According to PET-OMAD-S (machine-learned potential), Mg2Sn2As3 (space group R3m) has a G_Hill of 18.03 GPa, a polycrystalline Young's modulus (Hill) of 47.74 GPa, a C11 of 74.73 GPa, a C12 of 33.81 GPa, a C13 of 30.79 GPa and a C33 of 67.95 GPa.
At the PET-OMat-S (machine-learned potential) level, NbTa3AsP3 (space group Cm, #8) shows a G_Hill of 107.0 GPa, a polycrystalline Young's modulus (Hill) of 271.4 GPa, a highest phonon frequency at q = 0 for the cell used in the calculation of 395.0 cm⁻¹, an alloy formation enthalpy from the Cm parent compounds Nb4AsP3 and Ta4AsP3 of 1.425 meV/atom, an isotropic Poisson ratio (VRH) of 0.269 and a longitudinal wave speed cL in a polycrystal of 5.762 km s⁻¹.
At the DFT (PBE) level, Si3As4 (space group P-43m, #215) shows a G_Hill of 38.13 GPa, a polycrystalline Young's modulus (Hill) of 93.77 GPa, a C11 of 96.32 GPa, a C12 of 38.48 GPa, a C44 of 45.89 GPa and an isotropic Poisson ratio (VRH) of 0.229.
At the SevenNet-l3i5 (machine-learned potential) level, Pt3NiY4Sb4 (space group P-43m, #215) shows a G_Hill of 36.53 GPa, a polycrystalline Young's modulus (Hill) of 97.26 GPa, a highest phonon frequency at q = 0 for the cell used in the calculation of 179.7 cm⁻¹, an alloy formation enthalpy from the F-43m parent compounds YNiSb and YPtSb of -2.682 meV/atom, an isotropic Poisson ratio (VRH) of 0.331 and a longitudinal wave speed cL in a polycrystal of 4.073 km s⁻¹.
According to DFT (PBEsol), NiRuGe2 (space group Pmn21, #31) (remark: doubtful) has a G_Hill of 93.81 GPa, a polycrystalline Young's modulus (Hill) of 240.7 GPa, an isotropic Poisson ratio (VRH) of 0.283, a longitudinal wave speed cL in a polycrystal of 5.827 km s⁻¹, a polycrystalline shear wave velocity of 3.206 km s⁻¹ and a Debye temperature ΘD from the average sound velocity of 442.8 K.
At the DFT (PBEsol) level, zircon ThGeO4 shows a G_Hill of 54.68 GPa, a polycrystalline Young's modulus (Hill) of 147.8 GPa, a C11 of 290.9 GPa, a C12 of 61.53 GPa, a C13 of 118.1 GPa and a C33 of 337.2 GPa.
At the MACE-MPA-0+D3(BJ) (machine-learned potential) level, Hf2SnGeO8 (space group Pm) shows a G_Hill of 44.78 GPa, a polycrystalline Young's modulus (Hill) of 121.4 GPa, a highest phonon frequency at q = 0 for the cell used in the calculation of 803.5 cm⁻¹, an isotropic Poisson ratio (VRH) of 0.355, a longitudinal wave speed cL in a polycrystal of 4.892 km s⁻¹ and a polycrystalline shear wave velocity of 2.317 km s⁻¹.
According to MACE-MPA-0+D3(BJ) (machine-learned potential), Ga5InTe5Se (space group Cm, #8) has a G_Hill of 15.60 GPa, a polycrystalline Young's modulus (Hill) of 39.41 GPa and an isotropic Poisson ratio (VRH) of 0.263.
According to MACE-MPA-0 (machine-learned potential), AlGaAsSb (space group P3m1, #156) has a G_Hill of 26.96 GPa, a polycrystalline Young's modulus (Hill) of 69.69 GPa, a C11 of 90.55 GPa, a C12 of 39.77 GPa, a C13 of 31.67 GPa and a C33 of 118.1 GPa.
At the MACE-MPA-0 (machine-learned potential) level, Al4Ga3InO12 (space group R3, #146) shows a G_Hill of 105.5 GPa, a polycrystalline Young's modulus (Hill) of 270.1 GPa and a highest phonon frequency at q = 0 for the cell used in the calculation of 708.9 cm⁻¹.
At the GFN1-xTB (tight binding) level, Al4GaAsP4 (space group I-4, #82) shows a G_Hill of 36.45 GPa, a polycrystalline Young's modulus (Hill) of 93.07 GPa, a C11 of 110.2 GPa, a C12 of 44.72 GPa, a C13 of 53.23 GPa and a C33 of 102.5 GPa.
At the SevenNet-l3i5 (machine-learned potential) level, BiLi5 (space group R32, #155) shows a G_Hill of 8.44 GPa, a polycrystalline Young's modulus (Hill) of 22.56 GPa, a C11 of 35.53 GPa, a C12 of 20.95 GPa, a C13 of 13.35 GPa and a C33 of 39.91 GPa.
At the PET-MAD-S 1.6 (machine-learned potential) level, NbHfN2 (space group P-6m2, #187) shows a G_Hill of 181.7 GPa, a polycrystalline Young's modulus (Hill) of 434.7 GPa, a C11 of 487.3 GPa, a C12 of 138.8 GPa, a C13 of 83.46 GPa and a C33 of 557.5 GPa.
According to PET-OMAD-S (machine-learned potential), VScB2 (space group Pmn21, #31) has a G_Hill of 148.9 GPa and a polycrystalline Young's modulus (Hill) of 348.4 GPa.
According to EAM (force field), MoW2Ta2 (space group I4mm, #107) has a G_Hill of 106.8 GPa, a polycrystalline Young's modulus (Hill) of 279.7 GPa, a C11 of 364.3 GPa, a C12 of 182.5 GPa, a C13 of 182.0 GPa and a C33 of 371.9 GPa.
According to SevenNet-l3i5 (machine-learned potential), ordered In1.5Al0.5O3 (space group R3, #146) has a G_Hill of 71.66 GPa, a polycrystalline Young's modulus (Hill) of 187.7 GPa, a C11 of 294.1 GPa, a C12 of 143.7 GPa, a C13 of 99.96 GPa and a C33 of 227.6 GPa.